Computed values

Task: estimate the DFT (r2SCAN) result for Ag3Fe5O9 (Cm).
Answer: max. atomic moment 3.86 μ_B, volume magnetization μ$_{0M}$ 0.28 T and min(E$_{non}$-FM) − E$_{FM}$ -147 meV per magnetic atom

Task: estimate the DFT (r2SCAN) result for MnFe$_2$N (C222$_1$).
Answer: formation energy -0.10 eV per atom